DFT results

EuMg2Pd (space group Cmcm)
functional: PBE
density: 5.31 g/cm3
energy above the lowest-energy combination of other phases: -17 meV atom⁻¹
energy of cohesion: 2.66 eV per atom
electronic density of states at the Fermi level N(E<sub>F</sub>): 0.74 per eV per atom

W<sub>3</sub>Te<sub>2</sub>SeS<sub>3</sub> (space group Cm, monoclinic)
functional: r²SCAN+D4
density: 8.61 g/cm3
energy above the lowest-energy combination of other phases: 60 meV atom⁻¹

CuMnF<sub>5</sub> (copper manganese fluoride) (space group P-1, triclinic)
functional: r2SCAN
density: 4.06 g/cm3
energy of cohesion: 4.03 eV per atom

La2BiI2 (space group P-3m1)
functional: r2SCAN
density: 5.87 g/cm3
energy above the lowest-energy combination of other phases: -24 meV atom⁻¹
energy of cohesion: 4.08 eV per atom
electronic density of states at the Fermi level N(E<sub>F</sub>): 0.40 per eV per atom

LiYZrO<sub>4</sub> (lithium yttrium zirconium oxide) (space group Pca2<sub>1</sub>, orthorhombic)
functional: r2SCAN
density: 4.76 g/cm3
energy of cohesion: 6.67 eV per atom

Zr-Ni-Rh compound ZrNi<sub>4</sub>Rh (space group F-43m, cubic)
functional: PBEsol
density: 9.61 g/cm3
electronic density of states at the Fermi level N(E<sub>F</sub>): 1.29 per eV per atom

CuCoSe<sub>2</sub>Br<sub>4</sub> (space group Fdd2, orthorhombic)
functional: r²SCAN+rVV10
density: 5.22 g/cm3
energy of cohesion: 2.88 eV per atom

BaBe<sub>3</sub>O<sub>4</sub> (barium beryllium oxide) (space group P6<sub>3</sub>22, hexagonal)
functional: r2SCAN
density: 4.39 g/cm3
energy of cohesion: 6.04 eV per atom

Li<sub>2</sub>CoInO<sub>4</sub> (lithium cobalt indium oxide) (space group C2/m, monoclinic)
functional: r²SCAN+U
density: 5.53 g/cm3
energy above the lowest-energy combination of other phases: 49 meV atom⁻¹

LiMgTiOsO<sub>6</sub> (space group R3, rhombohedral)
functional: r²SCAN+U
density: 5.99 g/cm3
energy above the lowest-energy combination of other phases: 51 meV atom⁻¹

YSbO2S (space group P21/m)
functional: PBE
density: 4.49 g/cm3
energy above the lowest-energy combination of other phases: 11 meV atom⁻¹
energy of cohesion: 5.33 eV per atom

KLaTe2 (space group Fd-3m)
functional: PBE
density: 4.57 g/cm3
energy above the lowest-energy combination of other phases: 8 meV atom⁻¹
energy of cohesion: 3.97 eV per atom

Rb2ThBr6 (space group I4/m)
functional: r²SCAN+rVV10
density: 4.44 g/cm3
energy above the lowest-energy combination of other phases: -38 meV atom⁻¹
energy of cohesion: 3.91 eV per atom

Cs4CuCl5 (space group Amm2)
functional: r²SCAN+rVV10
density: 4.04 g/cm3
energy above the lowest-energy combination of other phases: 32 meV atom⁻¹
energy of cohesion: 3.36 eV per atom

Li<sub>4</sub>Ti<sub>3</sub>O<sub>8</sub> (lithium titanium oxide) (space group C2, monoclinic)
functional: r²SCAN+U
density: 3.51 g/cm3

Ag2Bi6Te5S5 (space group Pm)
functional: PBE
density: 6.90 g/cm3
energy of cohesion: 2.88 eV per atom

V<sub>3</sub>Cr<sub>2</sub>Al<sub>2</sub>C<sub>3</sub> (vanadium chromium aluminum carbide) (space group R-3m, rhombohedral), spin-unpolarized
functional: r2SCAN
density: 5.29 g/cm3
energy of cohesion: 5.48 eV per atom
electronic density of states at the Fermi level N(E<sub>F</sub>): 0.70 per eV per atom

KTl<sub>4</sub>O<sub>2</sub>I (space group P2<sub>1</sub>/m, monoclinic)
functional: r²SCAN+rVV10
density: 7.97 g/cm3
energy of cohesion: 3.04 eV per atom

Cs<sub>2</sub>Sn<sub>2</sub>S<sub>3</sub> (cesium tin sulfide) (space group I-4, tetragonal)
functional: r2SCAN
density: 3.62 g/cm3
energy of cohesion: 3.30 eV per atom

CsAg3TiO4 (space group P-43m)
functional: r²SCAN+rVV10
density: 5.19 g/cm3
energy above the lowest-energy combination of other phases: 227 meV atom⁻¹
energy of cohesion: 4.29 eV per atom

RbCa(OH)<sub>3</sub> (space group P1, triclinic)
functional: r²SCAN+rVV10
density: 2.94 g/cm3
energy of cohesion: 4.13 eV per atom

Ca<sub>2</sub>LuRuO<sub>6</sub> (calcium lutetium ruthenium oxide) (space group P2<sub>1</sub>/c, monoclinic)
functional: r2SCAN
density: 6.04 g/cm3
energy above the lowest-energy combination of other phases: -9 meV atom⁻¹
energy of cohesion: 5.93 eV per atom

TlSbP<sub>2</sub>Se<sub>6</sub> (space group R3, rhombohedral)
functional: vdW-DF-cx
density: 5.28 g/cm3
energy above the lowest-energy combination of other phases: 37 meV atom⁻¹

Li<sub>3</sub>Si (lithium silicide) (space group Cm, monoclinic)
functional: PBE
density: 1.27 g/cm3
energy of cohesion: 2.56 eV per atom
electronic density of states at the Fermi level N(E<sub>F</sub>): 0.22 per eV per atom

Cs<sub>2</sub>Cd<sub>7</sub>Te<sub>8</sub> (cesium cadmium telluride) (space group C222, orthorhombic)
functional: r²SCAN+rVV10
density: 5.72 g/cm3
energy above the lowest-energy combination of other phases: 93 meV atom⁻¹
energy of cohesion: 2.43 eV per atom

LuAl<sub>2</sub>B<sub>6</sub> (lutetium aluminum boride) (space group Immm, orthorhombic)
functional: PBE
density: 5.57 g/cm3
energy above the lowest-energy combination of other phases: 178 meV atom⁻¹
energy of cohesion: 5.55 eV per atom
electronic density of states at the Fermi level N(E<sub>F</sub>): 0.22 per eV per atom

Mg5I2O12 (space group R-3)
functional: r2SCAN
density: 4.68 g/cm3
energy above the lowest-energy combination of other phases: -46 meV atom⁻¹
energy of cohesion: 4.14 eV per atom

HgIBr (space group Pc)
functional: r²SCAN+D4
density: 6.12 g/cm3

GeSb2Te4 (space group R3m)
functional: r²SCAN+rVV10
density: 6.30 g/cm3
energy above the lowest-energy combination of other phases: 9 meV atom⁻¹
energy of cohesion: 2.91 eV per atom
measured: GeSb2Te4 (stable, layered, R-3m): density = 6.467 g/cm³ (calculated from lattice parameters)

CeCu₂Al₇ (space group Cmmm)
functional: PBE
density: 4.36 g/cm3
energy above the lowest-energy combination of other phases: 60 meV atom⁻¹
energy of cohesion: 3.77 eV per atom
electronic density of states at the Fermi level N(E<sub>F</sub>): 0.72 per eV per atom

Sc-Mg-Co compound ScMgCo<sub>4</sub> (space group F-43m, cubic)
functional: r2SCAN
density: 6.28 g/cm3
energy of cohesion: 4.27 eV per atom
electronic density of states at the Fermi level N(E<sub>F</sub>): 1.026 per eV per atom

Lu<sub>2</sub>NCl<sub>2</sub> (space group P-3m1, trigonal)
functional: r²SCAN+rVV10
density: 7.67 g/cm3
energy above the lowest-energy combination of other phases: -29 meV atom⁻¹
energy of cohesion: 5.61 eV per atom
electronic density of states at the Fermi level N(E<sub>F</sub>): 0.22 per eV per atom